First-principles data

We ran r²SCAN+rVV10 on ordered Sn$_{0.75}$Ge$_{0.25}$Se (No. 31) and found that its volume is 26.4 Å³ per atom. When K$_2$TlCdBr$_6$ (No. 14) is calculated with r²SCAN+rVV10, the volume is 32.1 Å³ per atom. We ran DFT (r2SCAN) on RbLi₆NbO₆ (R3̄m, no. 166) and found that its volume is 10.1 Å³ per atom. We ran DFT (r2SCAN) on Ca$_2$Zn$_2$As$_3$ (No. 12) and found that its volume is 21.7 Å³ per atom. We ran r²SCAN+U on Li$_2$AgPuBr$_8$ (No. 2) and found that its volume is 30.4 Å³ per atom. When Na3Sr2EuSb2As (Amm2) is calculated with r²SCAN+rVV10, the volume is 29.6 Å³ per atom. When MgPt$_2$ (No. 141) is calculated with DFT (r2SCAN), the volume is 15.4 Å³ per atom. When HfNb$_2$Mo$_8$ (No. 12) is calculated with DFT (r2SCAN), the volume is 16.4 Å³ per atom.